According to TASK, BaSrSnS4 (I4mm) has an electron band mass of 0.53 m0. At the HSE06 level, VSi2 (I4/mmm) shows a density of states within about 0.2 eV of the Fermi energy of 0.294 states/eV per atom and an average v_F of 6.984 10⁵ m/s. According to mBEEF, CrRu5Si4 (P4/mmm) (remark: not the ground state; doubtful) has a DOS spin polarization near E_F of 54.66 %. At the r²SCAN level, V2InO6 (C2/m) (+1.5% biaxial strain in the (001) plane) shows a density of states within about 0.2 eV of the Fermi energy of 0.269 states/eV per atom, a DOS spin polarization near E_F of 100 %, a largest atomic spin magnetic moment of 0.551 Bohr magnetons, an elastic strain energy of 4.846 meV/atom and a mean biaxial stress (tension positive) of 4.560 GPa. According to rSCAN, Pd2In3 (P-3m1) (under biaxial strain of +2.4% in the (0001) plane, other dimensions fixed) has a density of states within about 0.2 eV of the Fermi energy of 0.298 states/eV per atom. According to r2SCAN+D3(BJ), BiZnPTe (R-3m) (biaxially strained by +0.5% in the (0001) plane) has an elastic strain energy of 0.414 meV/atom and a mean biaxial stress (tension positive) of 0.552 GPa. At the PBEsol level, CaAu3Ni2 (P6/mmm) (remark: without LO-TO splitting) shows a maximum zone-center phonon frequency (no LO-TO splitting) of 266 1/cm. At the PET-OMat-S (machine-learned potential) level, SrPd2AsP3 (Imm2) (biaxially strained by +0.8% in the (010) plane) shows an elastic strain energy of 1.092 meV/atom and a mean biaxial stress (tension positive) of 1.043 GPa. According to r²SCAN, SiC (P3m1) has an electron band mass of 0.35 m0. In experiments on SiC (α, wurtzite, P63mc), the electron mass is 0.6 m_e. At the r²SCAN level, TiSiP (P4/nmm) (uniaxially strained by +0.5% along [110]) shows an average lateral strain of -0.068 %. At the PBEsol level, Gd4Fe3ReSi4 (I-42m) shows a crystallographic density D_x of 8.412 g/cm^3, an average nearest-neighbor distance ⟨d_NN⟩ of 2.516 Å, an a-axis lattice constant of 5.741 Å, a c lattice constant of 13.12 Å and an average nearest-neighbor distance at the 4-coordinate Re site of 2.410 Å. According to LDA, HfS2I2 (P-1) has a computed E_g of 1.3 eV. According to PBEsol+SOC, GdSc2ZnN (P4/mmm) (under 5 GPa pressure) has a net magnetic moment μ of 1.5 μB/atom. According to vdW-DF3-opt1, Ta2Pd2GeSi (Pmc21) has a V/N of 15 Å^3/atom. At the r²SCAN level, Ti3CoIr2Si3 (P3m1) shows a V/N of 16 Å^3/atom. At the HSE06 level, Cd5ZnS5Te (P3m1) shows a computed E_g^dir of 0.710 eV and a hole effective mass m_h* harmonically averaged over directions of 0.343 m0. At the r²SCAN level, Cd5OTe4 (I-4m2) (uniaxially strained by -2.4% along [001]) shows a hole effective mass m_h* harmonically averaged over directions of 0.799 m0, an elastic strain energy of 1.485 meV/atom and a uniaxial stress (tension positive) of -0.636 GPa. According to r²SCAN, SnSi4C (Imm2) (-3.6% biaxial strain in the (001) plane) has a longest Si bond length in the first coordination shell of 2.534 Å and a strain perpendicular to the (001) plane of 3.355 %. At the HSE06+D3 level, NbSeSH (R3m) (uniaxially strained by -3% along [11-20]) shows a computed E_g of 2.1 eV. According to SCAN, YNi2P2 (P4/nmm) has a density of states within about 0.2 eV of the Fermi energy of 0.318 states/eV per atom. According to PBEsol, Bi2TeO6 (Aea2) (biaxially strained by +1.5% in the (001) plane) has an electron band mass of 0.46 m0. At the HSE06 level, LaLuO3 (Pnma) shows a V/N of 15 Å^3/atom. At the r²SCAN level, Sc2HfZrRh12 (I4/mmm) shows a V/N of 15 Å^3/atom. According to PBEsol, CaZnAsH (R-3m) has a hole effective mass m_h* harmonically averaged over directions of 0.257 m0. At the PBEsol level, ordered In0.5Sc0.5N (P3m1) shows a B_0 of 156 GPa. At the r²SCAN level, MgB2O4 (I4/m) shows an electron band mass of 0.62 m0. According to HSE06, Zr2CoRuSi2 (C2/m) has an E_form of -0.9 eV per atom. At the r²SCAN level, W2TiO6 (P-6m2) shows a density of states within about 0.2 eV of the Fermi energy of 0.196 states/eV per atom. According to PBEsol, BaCuSeF (P4/nmm) (remark: without LO-TO splitting) has a maximum zone-center phonon frequency (no LO-TO splitting) of 272 1/cm. At the SevenNet-0 (machine-learned potential) level, Hf2Ni3CuAl2 (P3m1) shows an E_form of -0.6 eV per atom. At the PBEsol level, Ca2TaO4 (I4/mmm) (on the lattice of Sr2TaO4) shows a density of states within about 0.2 eV of the Fermi energy of 0.415 states/eV per atom. At the r²SCAN level, Y2Ni4In3 (P-3m1) shows an E_form of -0.3 eV per atom.